Calculated properties

Task: estimate the DFT-PBE result for a free-standing 2D crystal of Mo2SSe3 (under an in-plane biaxial strain of -1.5%) (remark: doubtful).
Answer: ionization energy 5.59 eV